{"formula": "ZrTaCr2O8", "sg": "No. 65", "case": "neutral O vacancy (next to 2 Cr and 1 Zr), 24-atom supercell", "xc": "r2SCAN meta-GGA", "mean outward relaxation of the nearest neighbours around the defect [Å]": 0.303, "maximum atomic displacement in the host lattice [Å]": 0.486}
{"formula": "SrSO3 (strontium sulfite)", "sg": "No. 11", "case": "(0 1 0) surface, slab thickness = 10.5 Å", "xc": "DFT (PBEsol)", "surface energy σ [J/m^2]": 0.57}
{"formula": "ScHfCuGa (1 1 0)", "sg": "No. 216", "case": "slab thickness = 4.6 Å", "xc": "vdW-DF", "DOS within ~0.2 eV of EF [states/eV per atom]": 1.552, "largest local magnetic moment (spin contribution) [μ_B]": 0.000}
{"formula": "MnHfAs2O8", "sg": "No. 119", "xc": "HSE06 hybrid DFT", "remark": "not the ground state", "a [Å]": 6.774, "cell length c [Å]": 6.122}
{"formula": "Mg2Ir2Al (0 1 0)", "sg": "No. 71", "case": "slab thickness = 5.6 Å", "xc": "r2SCAN meta-GGA", "surface energy σ [J/m^2]": 2.11}
{"formula": "Mg2Ti3AlS8", "sg": "No. 166", "xc": "r²SCAN+D3(BJ)", "DOS within ~0.4 eV of EF [states/eV per atom]": 0.402, "spin polarization around the Fermi energy [%]": 95.32, "largest local magnetic moment (spin contribution) [μ_B]": 0.841}
{"formula": "AgSnInSe3 (1 1 0)", "sg": "No. 63", "case": "slab thickness = 11.3 Å", "xc": "r²SCAN+rVV10", "valence band maximum below the vacuum level [eV]": 5.55}
{"formula": "Ti5GeSi2", "sg": "No. 40", "case": "Mn substitutional on Ti (site 4 of 5), 1 of 20 replaced", "xc": "r2SCAN meta-GGA", "DOS within ~0.4 eV of EF [states/eV per atom]": 0.634, "spin polarization around the Fermi energy [%]": 2.24, "total spin moment per cell [μ_B]": 3.721, "largest local magnetic moment (spin contribution) [μ_B]": 3.674}
{"formula": "A15 niobium-germanium", "sg": "No. 223", "case": "Ta substitutional on Ge, 1 of 8 replaced", "xc": "HSE06 hybrid DFT", "substitution energy [eV]": 0.58}
{"formula": "HfFePd6", "sg": "P4/mmm", "xc": "DFT (PBEsol)", "a [Å]": 3.897, "cell length c [Å]": 7.771}
{"formula": "BaMgAuAg", "sg": "No. 160", "case": "neutral Mg vacancy, relative to the pure elements, supercell of 32 atoms", "xc": "r2SCAN meta-GGA", "energy of formation [eV]": 1.12}
{"formula": "LaPtGe2", "sg": "No. 11", "case": "Ga substitutional on Ge (3-fold site), 1 of 16 replaced", "xc": "DFT (PBEsol)", "substitution energy [eV]": 0.13}
{"formula": "Mg3Zr2Ga3", "sg": "No. 47", "case": "Li substitutional on Mg (site 1 of 3), 1 of 12 replaced", "xc": "r2SCAN meta-GGA", "substitution energy [eV]": -0.04}
{"formula": "Hf2TaS5Te", "sg": "No. 8", "case": "two-dimensional crystal, 1L", "xc": "HSE06+D3(BJ)", "computed band gap [eV]": 0.00}
{"formula": "Fe8CoNi", "sg": "P3m1", "xc": "MACE-MPA-0 (machine-learned potential)", "stiffness matrix element C44 [GPa]": 32.87, "Poisson's ratio (Hill)": 0.202}
{"formula": "MnFe2Ni2", "sg": "No. 166", "xc": "r2SCAN meta-GGA", "a [Å]": 4.107, "cell length c [Å]": 12.20}